{"compound": "amorphous In-Ga-Zn oxide (In:Ga:Zn = 10:1:1)", "system": "In atom (bonded to 7 O at 2.17 to 2.44 Å), defect-free, quenched sample 3", "method": "LAK on r2SCAN geometries", "remark": "such values missed their lab check, which had only other elements; a learned potential made the glass", "¹¹⁵In quadrupolar coupling constant C_Q [MHz]": -119}
{"compound": "amorphous InGaZnO4 of low density (5.24 g/cm³)", "system": "In atom (bonded to 6 O; 3.97 Å from the defect) at an O vacancy holding two H (charge 0; as two H on metals; the missing O was bonded to 2 In and 1 Ga; nearest metals Ga at 1.8 Å, In at 2.3 Å, In at 2.4 Å, Ga at 3.2 Å and Ga at 3.4 Å)", "method": "HSE06 on r2SCAN geometries", "remark": "such values missed their lab check, which had only other elements; a learned potential made the glass", "¹¹⁵In quadrupolar coupling constant C_Q [MHz]": 170}
{"compound": "amorphous mixed oxide of indium, gallium and zinc in the atomic proportions 4:1:1", "system": "In atom (bonded to 5 O; 3.87 Å from the defect) (the higher in coupling of 2 such) at an O vacancy (charge 0; the missing O was bonded to 1 In and 2 Ga; nearest metals Ga at 1.4 Å, In at 1.9 Å, Ga at 2.0 Å, In at 3.5 Å and In at 3.6 Å)", "method": "HSE06 on r2SCAN geometries", "remark": "such values missed their lab check, which had only other elements; a learned potential made the glass; the sign means little, as η is near 1", "¹¹⁵In quadrupolar coupling constant C_Q [MHz]": 409}
{"compound": "a-In2O3", "system": "In atom (bonded to 6 O at 2.08 to 2.57 Å), defect-free, quenched sample 4", "method": "HSE06 on r2SCAN geometries", "remark": "such values missed their lab check, which had only other elements; a learned potential made the glass", "¹¹⁵In quadrupolar coupling constant C_Q [MHz]": -218}